Computed values

Na9NTe3 (space group Pm-3m)
functional: DFT-PBEsol
ΔHf: -0.55 eV per atom

SiC₂N₄ (space group Pn-3m, no. 224), under biaxial strain of +3.6% in the (111) plane
functional: GW (G0W0 from HSE06)
remark: doubtful: the step to a band edge, which was taken from another method's bands, may not hold here
calculated E_gap: 6.87 eV

K₂InBiI₆ (space group R3, no. 146)
functional: revM06
calculated E_gap: 3.31 eV

CdZn₂BiSb (space group P-3m1, no. 164), under biaxial strain of -1.5% in the (0001) plane
functional: PET-OMAD-S (machine-learned potential)
energy relative to the unstrained structure: 2.424 meV atom⁻¹
⟨σ∥⟩ (tension positive): -1.015 GPa

HfTe₂I₂ (space group P-1, no. 2)
functional: revM06
calculated E_gap: 3.02 eV

BaPbHgO2Cl2 (space group Cm)
functional: DFT-HSE06
bulk elastic modulus: 31 GPa

Ir₃Pt₄Cu (space group P4/mmm, no. 123)
functional: DFT-HSE06
average DOS within approximately ±0.2 eV of the Fermi level: 0.843 states/eV per atom
G_Hill: 114.8 GPa
Young's modulus E in the Hill approximation: 303.5 GPa
elastic stiffness coefficient c11: 432.1 GPa
elastic stiffness coefficient c12: 212.4 GPa
elastic stiffness coefficient c13: 225.8 GPa

Ni₂Co₇ (space group Immm, no. 71)
functional: DFT-PBEsol
ΔHf: 0.01 eV per atom

MnPtCoSn (space group F-43m, no. 216)
functional: DFT-PBEsol
remark: without LO-TO splitting
highest optical phonon frequency at Γ: 197 cm-1

SrGaTaO₅ (space group C2/c, no. 15), under uniaxial strain of -1.5% in the [010] direction
functional: DFT-HSE06
calculated E_gap: 5.26 eV

In₂Mg₂O₅ (space group P-3m1, no. 164)
functional: rev-vdW-DF2
remark: doubtful
harmonic average of the effective mass of holes over crystal directions: 0.839 m_e

PtSn4-type IrSn₄, under uniaxial strain of +1% in the [001] direction
functional: DFT-r2SCAN
axial stress under uniaxial loading (tensile positive): 1.304 GPa

Ca₃FeRuO₈ (space group R3m, no. 160)
functional: DFT-r2SCAN
length of lattice vector a: 5.532 Å
c: 19.34 Å
ρ_calc: 3.938 g/cm^3
mean NN distance: 1.888 Å

SnO₂ (space group P-3m1, no. 164)
functional: rev-vdW-DF2
min. optical phonon freq. at Γ (imag. as negative): 391.6 cm-1

SbTeSe4 (space group C2/c)
functional: rev-vdW-DF2
atomic volume: 26.8 A^3/atom

ordered AlAs₀.₇₅Sb₀.₂₅ (space group I2₁2₁2₁, no. 24)
functional: r2SCAN+rVV10
remark: doubtful: it includes the strain energy of another functional's geometry
total energy with respect to the P-4m2-ordered phase: -3.557 meV atom⁻¹